First-principles data

We ran r2SCAN+SOC on Mg2ScPd3 [P4/mmm] (-1.5% uniaxial strain along [110]) (remark: doubtful) and found that its E_strain is 0.345 meV atom⁻¹. When MnAlSn [Pnma, orthorhombic] (under biaxial strain of +1.6% in the (001) plane) is calculated with DFT-PBEsol, the E_strain is 3.946 meV atom⁻¹ and the average of the two in-plane principal stresses (tension taken as positive) is 2.594 GPa. When MgO2 [Pa-3] (-3% biaxial strain in the (001) plane, other dimensions held) is calculated with DFT-PBEsol, the E_strain is 20.60 meV atom⁻¹ and the average of the two in-plane principal stresses (tension taken as positive) is -11.89 GPa. We ran PET-OMAD-S (machine-learned potential) on CrB-type YGe (under biaxial strain of -0.8% in the (001) plane) and found that its E_strain is 1.378 meV atom⁻¹ and its average of the two in-plane principal stresses (tension taken as positive) is -1.268 GPa. We ran MEAM (force field) on D022 VPd3 (under biaxial strain of -1% in the (001) plane) and found that its E_strain is 1.101 meV atom⁻¹ and its average of the two in-plane principal stresses (tension taken as positive) is -1.225 GPa. When BaNiO3 [P63mc, hexagonal] (+3% [11-20] uniaxial strain) is calculated with mBEEF, the E_strain is 4.532 meV atom⁻¹ and the tension-positive uniaxial stress is 3.628 GPa. When pseudowollastonite-type SrSiO3 (under biaxial strain of +1.6% in the (100) plane) is calculated with DFT-r2SCAN, the E_strain is 3.693 meV atom⁻¹ and the average of the two in-plane principal stresses (tension taken as positive) is 2.423 GPa. When Cs2SnCl2I2 [I4/mmm, tetragonal] (under biaxial strain of +1.6% in the (100) plane) is calculated with DFT-PBEsol, the E_strain is 2.006 meV atom⁻¹ and the average of the two in-plane principal stresses (tension taken as positive) is 0.503 GPa. We ran PET-OMAD-S (machine-learned potential) on KHg2InSe4 [I222, orthorhombic] (+1.5% shear deformation between [100] and [010]) and found that its E_strain is 0.235 meV atom⁻¹ and its shear stress is 0.176 GPa. When Heusler TaNi2Al (under biaxial strain of -0.5% in the (001) plane) is calculated with EAM (force field), the E_strain is 0.064 meV atom⁻¹ and the average of the two in-plane principal stresses (tension taken as positive) is -0.131 GPa. When InGaAl3N5 [R3m, rhombohedral] (under biaxial strain of -1.5% in the (0001) plane) is calculated with DFT-PBEsol, the E_strain is 7.024 meV atom⁻¹ and the average of the two in-plane principal stresses (tension taken as positive) is -6.459 GPa. We ran DFT-PBEsol on ilmenite-type MgGeO3 [R-3] (-1% uniaxial strain along [0001]) and found that its E_strain is 0.802 meV atom⁻¹ and its tension-positive uniaxial stress is -2.618 GPa. When Al2PAs [Pmc21, orthorhombic] (uniaxial [100] strain of +1.5%, laterally clamped) is calculated with DFT-r2SCAN, the E_strain is 2.276 meV atom⁻¹ and the tension-positive uniaxial stress is 2.229 GPa. We ran DFT-PBEsol on beta-Be3N2 (+2.4% (0001) biaxial strain, out-of-plane dimension fixed) and found that its E_strain is 13.92 meV atom⁻¹ and its average of the two in-plane principal stresses (tension taken as positive) is 12.98 GPa. We ran DFT-PBEsol on BeCdGe2As4 [I-4, tetragonal] (uniaxial [001] strain of +2%, laterally clamped) and found that its E_strain is 2.824 meV atom⁻¹ and its tension-positive uniaxial stress is 2.024 GPa. When C [Fd-3m, cubic] (+1.12% shear deformation between [001] and [110]) is calculated with r2SCAN+D3(BJ)-ATM, the E_strain is 1.303 meV atom⁻¹ and the shear stress is 6.635 GPa.